Simulation summary

SnTiNb2S8, neutral Nb vacancy (site 1 of 2) in a sheet, 36-atom cell | HSE06 | D(E) averaged from about 0.4 eV below to about 0.4 eV above EF: 0.157 states/eV per atom
SnBiSbTe4, neutral vacancy on the tin sublattice (site 2 of 2) in a sheet, 28-atom cell, from the pure elements | BLYP (remark: doubtful: it includes the strain energy of another functional's geometry) | formation enthalpy: 1.3 eV
In2Ga3AlN6 (#146) | HSE06 | lattice parameter along the a axis: 5.694 Å | lattice parameter c: 15.97 Å
PtCu4 (0 0 1) surface (#87), 7.4 Å film | SOGGA (remark: doubtful: the k-mesh, or the interpolation on it, may be too coarse) | E_vac − EF: 4.8 eV
ordered Cs1.5Rb0.5Te0.5S0.5Se2 (#8) | HSE06 | mass density: 4.029 g/cc | avg. NN distance rNN: 2.852 Å | lattice parameter along the a axis: 11.76 Å | length of lattice vector b: 8.025 Å | lattice parameter c: 8.393 Å | β angle of the conventional unit cell: 92.63 deg
Sr3Lu4O9 (#146), neutral antisite lutetium on the strontium sublattice (site 1 of 3), 32-atom cell | HSE06 | calculated largest Eg near the Fermi energy: 4.337 eV | calculated energy of the lowest unoccupied state relative to the highest occupied state: 0.000 eV
NbO2I (#62), nanosheet, 1 layer | HSE06+D3(BJ) | spectral absorptance of the suspended film at a wavelength of 589 nm: 1.446 % | spectral absorptance of the suspended film at a wavelength of 193 nm: 16.67 %
Y2ScAlO6 (R-3) | HSE06 | calculated largest Eg near the Fermi energy: 6.059 eV | calculated energy of the lowest unoccupied state relative to the highest occupied state: 6.059 eV
BaPd2Au4 (#139), neutral vacancy on the gold sublattice, 28-atom cell | r2SCAN | D(E) averaged from about 0.4 eV below to about 0.4 eV above EF: 0.384 states/eV per atom
Ba3FeSn2O9 (#164), neutral vacancy on the barium sublattice (site 1 of 2), 30-atom cell | vdW-DF-cx | D(E) averaged from about 0.4 eV below to about 0.4 eV above EF: 0.319 states/eV per atom | spin polarization ratio near the Fermi energy: -1.61 % | total spin magnetic moment of the cell: 6.681 μB | maximum local spin moment: 2.504 μB
Ba2Ag3GaAl4 (#21), barium-site lanthanum, 1 in 6 | r2SCAN+D3(BJ) (remark: doubtful: it includes the strain energy of another functional's geometry) | energy of substitution: -0.8 eV
Sc2CoSnO6 (#146), neutral antisite scandium on the cobalt sublattice, 40-atom cell | PBEsol+DMFT | largest long-lived d-shell local moment in the paramagnetic state: 2.886 μB | maximum short-time (τ = 0) d-shell moment: 2.912 μB